an As dangling bond (backed by one As, one Ga and one In) with added F near the interface of Al2O3 on As-terminated In0.5Ga0.5As(001) (1.3 Å into the In0.5Ga0.5As from interface 2, the lower As-terminated (001) face of In0.5Ga0.5As against Al2O3) was studied in HSE (remark: one site in one model; the passivant doesn't stay bonded at the defect; the defect moves or rebonds away from this site; this method missed its lab check), where its A_iso(75As) of the atom with the highest spin population, q = -1 equals 264.2 MHz.